HSE predicts that FePtNi [C2] has an average DOS within approximately ±0.2 eV of the Fermi level of 0.291 states/eV per atom, a DOS spin polarization near E_F of -20.44 % and a max. atomic spin moment m_s of 3.513 Bohr magnetons.
r²SCAN gives UFe2CSi [#63] (remark: doubtful) an average DOS within approximately ±0.2 eV of the Fermi level of 0.785 states/eV per atom, a DOS spin polarization near E_F of 46.82 % and a max. atomic spin moment m_s of 1.665 Bohr magnetons.
PBEsol+SOC predicts that MgNi3 [#194] has an average DOS within approximately ±0.2 eV of the Fermi level of 1.010 states/eV per atom, a max. atomic spin moment m_s of 0.390 Bohr magnetons and a largest orbital moment magnitude on any atom of 0.034 Bohr magnetons.
WC predicts that the (1 1 0) surface of AuIn6Bi2 [#10] (7.6 Å film) has an average DOS within approximately ±0.2 eV of the Fermi level of 0.384 states/eV per atom.
HSE predicts that CoAu2CuSn4 [#156] has an average DOS within approximately ±0.2 eV of the Fermi level of 0.323 states/eV per atom.
PBEsol+SOC gives a (001) thin film of Ba2CoN2 (about 13 Å thick (on the ordered crystal's own axes), with O for the outermost N) an average DOS within approximately ±0.2 eV of the Fermi level of 0.208 states/eV per atom, a max. atomic spin moment m_s of 1.525 Bohr magnetons and a largest orbital moment magnitude on any atom of 0.044 Bohr magnetons.
HLE17 gives the (11-20) surface of Ag2PdSn [#187] (9.0 Å film) an average DOS within approximately ±0.2 eV of the Fermi level of 0.393 states/eV per atom.
HSE predicts that the (0 0 1) surface of Pd7Cu4In [#2] (6.6 Å film) (remark: doubtful) has an average DOS within approximately ±0.2 eV of the Fermi level of 0.310 states/eV per atom.
r²SCAN predicts that a (100) film of RhPt5 (about 10 Å thick) has an average DOS within approximately ±0.2 eV of the Fermi level of 1.705 states/eV per atom.
GGA-PBEsol gives the (0001) surface of Co3Ga2Al2 [#166] (6.4 Å film) an average DOS within approximately ±0.2 eV of the Fermi level of 0.694 states/eV per atom.
r²SCAN gives the (100) surface of Pd7AlGe2 [I4/mmm] (4.0 Å film) an average DOS within approximately ±0.2 eV of the Fermi level of 0.484 states/eV per atom.
DFT-LDA predicts that CoNi2Si6 [#12] has an average DOS within approximately ±0.2 eV of the Fermi level of 0.162 states/eV per atom.